According to PBEsol, Na2GeBr3Cl2I (space group Cm) has a mean distance from the Na site to its 12 nearest neighbours of 3.612 Å.